First-principles data

LAK ΔSCF on r2SCAN geometries run on low-density a-InGaZnO₄ (ρ = 5.24 g/cm³), O atom (neighbours Ga at 1.87 Å (which has 4 O), Ga at 1.88 Å (4 O), In at 2.20 Å (5 O)), quenched structure 8, no defects (remark: not checked against measurements; a learned potential made the glass) finished: oxygen 1s core-level binding energy minus its mean value in the film without defects = 0.65 eV